Computed values

isolated Ru adatom on 2 ML of pseudomorphic W on Ta(110) by r2SCAN+rVV10 (remark: the added element's arrangement is assumed) → minimum adatom–W distance at the TS of the lowest-barrier hop 2.35 angstrom, z_TS − z_top(clean) for the lowest-barrier hop 1.80 angstrom, Bader charge at the saddle point of the lowest-barrier hop -0.56 e, adatom spin moment magnitude (Hirshfeld) at the lowest-barrier hopping saddle point 0.53 μ_B
Cu/W(110) (single adatom, 3% biaxial tensile strain) by r2SCAN+rVV10 → minimum adatom–W distance at the TS of the lowest-barrier hop 2.47 angstrom, z_TS − z_top(clean) for the lowest-barrier hop 1.98 angstrom, Bader charge at the saddle point of the lowest-barrier hop -0.22 e, adatom spin moment magnitude (Hirshfeld) at the lowest-barrier hopping saddle point 0.00 μ_B
isolated H atom on pristine W2N(001) (tetragonal, prototype β-Mo2N) by rev-vdW-DF2 (remark: the surface is metastable, as it has a lower form) → minimum adatom–W distance at the TS of the lowest-barrier hop 1.84 angstrom, z_TS − z_top(clean) for the lowest-barrier hop 1.16 angstrom, Bader charge at the saddle point of the lowest-barrier hop -0.39 e, adatom spin moment magnitude (Hirshfeld) at the lowest-barrier hopping saddle point 0.00 μ_B